{"formula": "Ge4Si", "sg": "Cm", "case": "neutral Si vacancy (site 2 of 2), 50-atom cell, Ge-rich", "xc": "HSE06", "remark": "doubtful: it includes the strain energy of another functional's geometry", "formation enthalpy [eV]": 3.47}
{"formula": "Hf2YBa3O9", "sg": "#164", "xc": "r2SCAN", "a-axis lattice constant [Å]": 6.017, "c-axis lattice parameter [Å]": 7.386}
{"formula": "InRhZrMg", "sg": "#216", "xc": "r2SCAN+SOC", "theoretical minimum direct energy gap [eV]": 1.298}
{"formula": "Zn4ScLa5", "case": "slab model of the (110) surface, about 8 Å thick, with copper in place of the outermost zinc", "xc": "PBEsol", "theoretical VBM–CBM gap [eV]": 0.00}
{"formula": "Mo2CaO6", "sg": "#12", "xc": "PET-OMat-S (machine-learned potential)", "remark": "doubtful: it relaxed to a cell whose proportions differ from the given one's by over 8%", "G_Hill [GPa]": 30.60, "polycrystalline Young's modulus (Hill) [GPa]": 76.67, "largest normal-mode wavenumber at the simulation cell's Brillouin-zone center [cm-1]": 867.0, "Poisson's ratio (Voigt–Reuss–Hill average)": 0.253, "polycrystalline P-wave velocity [km/s]": 5.121, "transverse sound velocity vt of the polycrystalline aggregate [km/s]": 2.945}
{"formula": "HgCd2SSe2", "sg": "#119", "xc": "r2SCAN", "cell volume per atom [A^3/atom]": 28.0}
{"formula": "Zr3HfBa6O14", "sg": "#38", "xc": "MACE-MPA-0 (machine-learned potential)", "largest normal-mode wavenumber at the simulation cell's Brillouin-zone center [cm-1]": 740.1, "E_mix (ref. Ba3Hf2O7 and Ba3Zr2O7, both I4/mmm) [meV per atom]": 0.439}
{"formula": "Ge2OF4", "sg": "#9", "case": "Va_{F}⁰ center (site 1 of 4), supercell size: 28 atoms", "xc": "rVV10", "remark": "doubtful: the result may have an error that comes from the set-up or the analysis", "highest spin moment of any atom [Bohr magnetons]": 0.175}
{"formula": "TiHf4N4", "sg": "#87", "case": "(0 0 1) surface, 6.8 Å thick", "xc": "TM", "theoretical VBM–CBM gap [eV]": 0.00}
{"formula": "Co7V3", "sg": "#12", "case": "(1 0 0) surface, 18.6 Å thick", "xc": "PBEsol", "remark": "doubtful: the cells may be in different spin or electronic states, so their differences needn't come from the stated change", "work function φ [eV]": 4.11}
{"formula": "CrCsTe2", "sg": "#160", "xc": "LDA", "theoretical widest band gap in the vicinity of the Fermi level [eV]": 0.418, "theoretical electronic gap between occupied and empty levels [eV]": 0.418}
{"formula": "Ca2CuZn4Ge3", "sg": "P-4m2", "case": "neutral Ge vacancy (4-fold site), 30-atom cell, from the pure elements", "xc": "LDA", "remark": "doubtful: it includes the strain energy of another functional's geometry", "formation enthalpy [eV]": 1.49}
{"formula": "Fe3Sr2O3S2", "sg": "#55", "case": "Va_{O}⁰ center (6-fold site), supercell size: 40 atoms", "xc": "PBEsol", "mean outward displacement of first-shell atoms from the defect site [Å]": 0.081, "largest atomic shift in the host crystal [Å]": 0.117}
{"formula": "CaSbO4", "sg": "P-1", "xc": "MACE-MPA-0 (machine-learned potential)", "cell volume per atom [A^3/atom]": 14.8}
{"formula": "TeSe", "sg": "P212121", "experiment": "Se0.5Te0.5 (alloy, P3121): optical gap 0.75 eV (approximate, nominal composition, optical absorption)", "xc": "HSEsol", "theoretical VBM–CBM gap [eV]": 0.00}
{"formula": "LiCsTeCl6", "sg": "#149", "xc": "LAK", "theoretical widest band gap in the vicinity of the Fermi level [eV]": 3.479, "theoretical electronic gap between occupied and empty levels [eV]": 3.479}
{"formula": "rhombohedral Sb", "case": "Co_{Sb} center, 1/32 substitution", "xc": "r2SCAN", "remark": "doubtful", "substitutional energy [eV]": 1.79}
{"formula": "PdNi", "case": "(11-20) film, about 8 Å thick, with Pt for the outermost Pd", "xc": "GAM", "theoretical VBM–CBM gap [eV]": 0.00}
{"formula": "Zr2Ni4AlSb", "sg": "C2/m", "xc": "r2SCAN", "theoretical VBM–CBM gap [eV]": 0.00}
{"formula": "Rh6Ti2B", "sg": "#225", "case": "(1 1 1) surface, 18.0 Å thick", "xc": "r2SCAN", "surface energy per unit area [J/m²]": 2.46}
{"formula": "Pt2CuAl2", "sg": "P4/mbm", "xc": "SOGGA", "density of states within about 0.4 eV of the Fermi energy [states/eV per atom]": 0.244}
{"formula": "Sn3AlCa4", "sg": "#15", "case": "Zr_{Ca} center, 1/16 substitution", "xc": "HSE06", "density of states within about 0.4 eV of the Fermi energy [states/eV per atom]": 0.244}
{"formula": "Sc4SbS3", "sg": "P63/mmc", "case": "neutral Sc-on-Sb antisite, 48-atom cell", "xc": "HSE06", "density of states within about 0.4 eV of the Fermi energy [states/eV per atom]": 0.405}
{"formula": "simple cubic Po", "case": "(3 1 1) surface, 7.0 Å thick", "xc": "r2SCAN+D3(BJ)", "density of states within about 0.2 eV of the Fermi energy [states/eV per atom]": 0.641}